When Si-H scission by H₂F₃⁻ (aq., Si(OSiH₃)₃-H cluster for native Si oxide) (3 further explicit waters, etchant at 1 mol/L, associative path) is calculated with r2SCAN-D4/SMD//B3LYP-D4 (remark: this method missed its lab check), the product-complex free energy at 25 °C, referenced to the free reactants is -86.6 kJ/mol.
We ran r2SCAN+rVV10 on polar o-ZrO₂ co-doped on the cation sublattice with Ga (6.25%) and Nb (6.25%) (stress-free, one quasi-random Zr28Ga2Nb2O64 cell) and found that its effective coordination number around Ga is 5.5, its mean bond distance of Ga to its bonded neighbours is 2.015 Å, its effective coordination number around Zr is 6.6, its mean bond distance of Zr to its bonded neighbours is 2.139 Å, its effective coordination number around Nb is 6.3 and its mean bond distance of Nb to its bonded neighbours is 2.033 Å.